Calculated properties

Within LAK, Ba4PbSn5O15 (P4/mmm) (remark: doubtful: it includes the strain energy of another functional's geometry) is found to have an energy of formation of -2.36 eV/atom. LaZrFe4Si4 (C2/m, #12) was studied in GGA-PBE, where its energy of formation equals -0.60 eV/atom.